{"formula": "NiAl3", "sg": "P-6m2", "xc": "DFT-PBEsol", "remark": "doubtful", "⟨vF⟩ [10⁵ m/s]": 6.007}
{"formula": "rock salt BaS", "case": "(001) biaxial strain, ε = +1%", "xc": "PBE+D3(BJ)", "remark": "doubtful", "electron effective mass [m₀]": 0.43}
{"formula": "cubic Na2S", "case": "at 8 GPa", "xc": "DFT-PBEsol", "unit-cell edge length a [angstrom]": 6.115, "mass per unit volume [g/cm³]": 2.267, "nearest-neighbor distance averaged over all atoms [angstrom]": 2.648, "d_min(S–first shell) [angstrom]": 2.648, "distance from sulfur to the furthest atom in its first coordination sphere [angstrom]": 2.648, "ΔV/V0 [%]": -16.45, "lab value": "Na2S (C1, Fm-3m) at ambient pressure: density 1.856 g/cm³; Na2S (antifluorite, Fm-3m) at ambient pressure: a = 6.539 Å"}
{"formula": "α-Al", "case": "at 3 GPa", "xc": "DFT-PBEsol", "electronic density of states near the Fermi level (within about 0.2 eV) [states/eV per atom]": 0.382, "⟨vF⟩ [10⁵ m/s]": 14.77, "G_VRH [GPa]": 40.96, "isotropic Young's modulus in the Voigt–Reuss–Hill (VRH) scheme [GPa]": 107.7, "stiffness matrix element C11 [GPa]": 142.1, "stiffness matrix element C12 [GPa]": 73.74, "lab value": "Al (Fm-3m) at ambient pressure: shear modulus 26.1 GPa (293 K), C11 106.8 GPa (single crystal, 298 K, adiabatic); Al (fcc, Fm-3m) at ambient pressure: Young's modulus 70 GPa, C12 62 GPa"}
{"formula": "MoZrTiN3", "sg": "I4mm", "xc": "PET-OMAD-S (machine-learned potential)", "remark": "without LO-TO splitting", "top zone-centre optical mode [cm-1]": 594}
{"formula": "HAlO2", "sg": "Pmn21", "case": "+3% biaxial strain in the (001) plane, other dimensions held", "xc": "DFT-PBEsol", "calculated bandgap energy [eV]": 5.31}
{"formula": "Ti2WRu3", "sg": "P4/mmm", "xc": "DFT-r2SCAN", "electronic density of states near the Fermi level (within about 0.2 eV) [states/eV per atom]": 0.564, "direction-averaged Drude plasma frequency [eV]": 4.819, "ab-plane unscreened plasma frequency [eV]": 5.290, "unscreened plasma frequency along c [eV]": 3.702, "ρ × λ (directional average) [10⁻¹⁶ Ω m²]": 10.71, "ρλ figure of merit for basal-plane transport [10⁻¹⁶ Ω m²]": 9.407}
{"formula": "alpha-ThSi2-type LaSi2", "sg": "I41/amd", "xc": "PET-OMAD-S (machine-learned potential)", "lowest optical-branch frequency at the BZ center (negative for an imaginary mode) [cm-1]": -98.11}